| formula | space group | case | functional | remark | formation energy [eV per atom] |
|---|---|---|---|---|---|
| SnCuSb | #156 | - | SevenNet-l3i5 (machine-learned potential) | doubtful: it relaxed to a cell whose proportions differ from the given one's by over 8% | 0.07 |
| SnCoIrMn | #216 | - | r2SCAN | doubtful: it includes the strain energy of another functional's geometry | -0.28 |
| BaAgAl2 | R-3m | - | PBEsol | - | -0.22 |
| Ca2CdSeO6 | Fm-3m | - | PBEsol | - | -1.67 |
| Ga2Hf6B | #123 | - | PBEsol | - | -0.29 |
| CoRh6Pt | P4/mmm | - | PET-OMat-S (machine-learned potential) | - | 0.02 |
| Sr3CaO4 | Pm-3m | - | MACE-MPA-0 (machine-learned potential) | - | -2.88 |
| TiCu2Zn | P4/mmm | - | RPA@r²SCAN | - | -0.07 |
| Au6PtMg | #139 | - | r²SCAN+rVV10 | doubtful: it includes the strain energy of another functional's geometry | -0.24 |
| CaCoCuSi2 | I-4m2 | - | LDA | doubtful: it includes the strain energy of another functional's geometry | -0.53 |
| VB2F8 | #12 | - | HSE06+D3(BJ) | doubtful: it includes the strain energy of another functional's geometry | -2.96 |
| Ni7PdPtFe3 | #69 | Fmmm-type order, 80% pairs of dissimilar atoms | r2SCAN | - | -0.15 |
| SnNiCo2 | #123 | - | HSE06 | - | -0.12 |
| Hg2Pb4SeTe5 | #8 | - | LAK | doubtful: it includes the strain energy of another functional's geometry | -0.27 |
| Sr4CaCu | P4/mmm | - | r²SCAN+D3(BJ) | - | 0.06 |
| Ru5Ir2Si2Ge2 | P3m1 | - | PET-OMat-S (machine-learned potential) | - | -0.13 |